Calculated properties

| formula | space group | system | method | remark | log10 of the vacancy concentration per host atom required to trap 50% of the B at 100 °C | log10 of the vacancy concentration per host atom required to trap 50% of the B at 400 °C | log10 of the vacancy concentration per host atom required to trap 50% of the B at 800 °C |
|---|---|---|---|---|---|---|---|
| CoSi2 | Fm-3m | B trapped at a vacancy of Si | RPBE on rescaled r²SCAN geometries | not checked against measurements; the lowest interstitial has a host atom off its site, which may take a high barrier to reach; in the undisturbed crystal it would dissolve less, bind to vacancies much more strongly and perhaps move faster | -16.7 | -9.4 | -5.9 |
| AuAl2 | Fm-3m | B trapped at a vacancy of Al | r²SCAN+rVV10 on rescaled r²SCAN geometries | not checked against measurements; the lowest interstitial has a host atom off its site, which may take a high barrier to reach | -30.8 | -17.2 | -10.8 |